{"compound": "Lu₂Fe₂O₃Se₂", "space_group": "No. 139", "method": "SOGGA", "remark": "doubtful: it includes the strain energy of another functional's geometry", "E_f [eV atom⁻¹]": -1.87}
{"compound": "BaAuAg", "space_group": "No. 12", "method": "PBEsol", "N(E) within ~0.2 eV of E_F [states/eV per atom]": 0.402}
{"compound": "CaSiOSe₂", "space_group": "No. 19", "method": "HSE06", "theoretical density [g/cm3]": 3.575, "average distance from each atom to its closest neighbor [angstrom]": 2.046, "lattice constant a [angstrom]": 4.583, "unit-cell parameter b [angstrom]": 8.052, "cell length c [angstrom]": 12.19, "d_avg (Ca site to first-shell neighbours) [angstrom]": 2.476}
{"compound": "IrCoSi", "space_group": "No. 129", "method": "r²SCAN-L", "average volume per atom [Å^3/atom]": 12.4}
{"compound": "Y₃ZnGa₂", "space_group": "No. 139", "system": "ordered I4/mmm structure with 56% unlike-atom pairs", "method": "PET-MAD-S 1.6 (machine-learned potential)", "average volume per atom [Å^3/atom]": 22.7}
{"compound": "Mg2Ti2Ir2InAl", "space_group": "P-4m2", "system": "-0.5% biaxial strain in the (001) plane", "method": "HSE06", "lattice constant a [angstrom]": 4.411, "cell length c [angstrom]": 6.404, "theoretical density [g/cm3]": 8.936, "average distance from each atom to its closest neighbor [angstrom]": 2.696, "distance from titanium to the closest atom in its first coordination shell [angstrom]": 2.667, "distance from Ti to its farthest first-shell neighbor [angstrom]": 3.202}
{"compound": "AuRhSe₂", "space_group": "No. 194", "system": "sheared by +4.5% between the [0001] and [112̄0] axes", "method": "PET-OMAD-S (machine-learned potential)", "E_strain [meV per atom]": 2.262, "shear stress [GPa]": 0.713}
{"compound": "chromium diphosphide (CrP₂)", "space_group": "No. 194", "method": "mBEEF", "computed band gap [eV]": 0.40}
{"compound": "Li₂TlAsS₄", "space_group": "No. 121", "system": "biaxial ε_∥ = +1.5%, (100) plane", "method": "LDA", "onset energy of strong light absorption (abs. coeff. 10/μm) [eV]": 2.446, "reflectivity R(λ = 589 nm) [%]": 26.94, "refractive index at a wavelength of 589 nm": 3.127, "Im(ñ) at 589 nm": 0.299, "refractive index at a wavelength of 193 nm": 1.644, "Im(ñ) at 193 nm": 2.026}
{"compound": "La₂CuN₃", "space_group": "No. 71", "system": "biaxial ε_∥ = +1.2%, (100) plane", "method": "PBEsol", "average volume per atom [Å^3/atom]": 14.8}
{"compound": "Li₄CuCl₅", "space_group": "No. 160", "method": "MGGAC", "computed minimum vertical band gap [eV]": 2.443}
{"compound": "BaPb₂Ta₂O₈", "space_group": "No. 160", "method": "r²SCAN", "electron band mass [m₀]": 1.02}